Computed values

GGA-PBE gives D019 Co₃Pt a site magnetic moment (max.) of 1.85 μ_B, a magnetization of 1.35 T, a spin polarization ratio at the Fermi energy (absolute value) of 49 % and a lowest energy among non-FM spin configurations, referenced to FM of 85 meV per magnetic atom. When it is measured, the saturation magnetisation is 1.4 T (hexagonal).